First-principles data

Task: estimate the RPBE//r²SCAN+rVV10 result for the reaction O-Ni(EtCp)* + H2O → O-Ni(OH)* + EtCpH (co-reactant's ligand exchange; following O-H* + Ni(EtCp)2 → O-Ni(EtCp)* + EtCpH; the grafted Ni is bonded to one O and one OH of the surface) on hydroxylated α-cristobalite SiO2(101) with 4.9 single silanols per nm² (1.63 nm² cell) (remark: r2SCAN+rVV10 missed its lab check on barriers; a lower path may exist).
Answer: activation barrier from the adsorbed state 1.23 eV, transition-state energy relative to the separated reactants 0.79 eV, reverse activation energy from the adsorbed products 0.34 eV and energetic span δE, max(Ej − Ei) with state j after state i, desorption included 1.23 eV